{"formula": "amorphous InGaZnO_x (In/Ga/Zn molar ratio 4/2/3)", "case": "O atom (bonded to 2 In and 1 Zn; 3.86 Å from the defect) at an O vacancy (charge 0; the missing O was bonded to 1 In, 1 Ga and 2 Zn; nearest metals Ga at 1.5 Å, Zn at 1.7 Å, Zn at 2.1 Å, In at 2.4 Å and Zn at 3.4 Å)", "xc": "r2SCAN meta-GGA", "remark": "not checked against measurements; a learned potential made the glass; with the core hole its sign may differ", "initial-state O 1s core-level binding energy shift relative to the O average in the defect-free film [eV]": -0.39, "initial-state chemical shift of the O 1s XPS binding energy from the same atom's defect-free value [eV]": -0.10}
{"formula": "F at the coincidence interface of Ru(0001) with β-Si3N4(0001)", "case": "one solute atom per 1.58 nm², matched at 25:3 surface cells, rotated by 30°, Si3N4 strained by 2.6% and 2.6%", "xc": "r2SCAN meta-GGA", "remark": "not checked against measurements; an idealized interface, with no sites tried inside the Si3N4; the fracture surfaces are metastable; includes a transfer of charge that parted faces wouldn't have", "E_seg^FS, solute from a bulk substitutional site in Ru to the Si3N4 fracture surface (negative = binding) [eV]": -6.53}